{"formula": "(0001) SrCu4As2 surface", "sg": "R-3m", "xc": "DFT-r2SCAN", "surface energy [J/m2]": 1.07}
{"formula": "Hf2Rh5Sn", "sg": "Pbam", "xc": "DFT-r2SCAN", "net moment [μB/atom]": 0.00}
{"formula": "orthorhombic Y2TiO5", "sg": "Pnma", "xc": "DFT-HSE06", "computed least direct gap [eV]": 5.33}
{"formula": "RbSn3As3", "sg": "Pnma", "xc": "r2SCAN+rVV10", "elongation of the equilibrium shape": 1.108, "flatness of the equilibrium shape": 1.66, "share of the equilibrium shape on its main form of face [%]": 29, "mean surface energy of the equilibrium shape [J/m²]": 0.51, "formation energy of a 5 nm particle [eV per atom]": -0.201, "sphericity of the equilibrium shape": 0.89}
{"formula": "(20-23) LaPdAs surface", "sg": "P6_3/mmc", "xc": "DFT-r2SCAN", "surface energy [J/m2]": 1.13}
{"formula": "(110) LiCuIn4 surface", "sg": "I4/mcm", "xc": "DFT-r2SCAN", "remark": "on the second side of (110), C next to Cu, O to In and Li", "barrier to splitting gaseous CO2 in r2SCAN [eV]": 0.225, "barrier to splitting adsorbed CO2 in r2SCAN [eV]": 0.90, "transition-state energy for splitting CO2 in r2SCAN [eV]": 0.22, "energy of CO2's fragments side by side in r2SCAN [eV]": -0.49}
{"formula": "(111) antifluorite Mg2Ge surface", "sg": "Fm-3m", "xc": "r2SCAN+rVV10", "surface energy [J/m2]": 0.76}
{"formula": "Bi4O7", "sg": "P-1", "case": "(102) surface, against: water", "xc": "band alignment in G0W0 (on r2SCAN's bands)", "ionisation energy by G0W0 [eV]": 6.97, "electron affinity by G0W0 [eV]": 4.59, "margin for making hydrogen at pH 7 by G0W0 [eV]": -0.56, "margin for making oxygen at pH 7 by G0W0 [eV]": 1.71, "limiting margin for splitting neutral water by G0W0 [eV]": -0.56}